Q: What does DFT (PBEsol) give for rhombohedral CoCuNi2 (space group #160)?
A: The net magnetic moment is 0.7 μB per atom.